BaSc2TiO6 (space group Imm2) by PBEsol → bulk modulus 137 GPa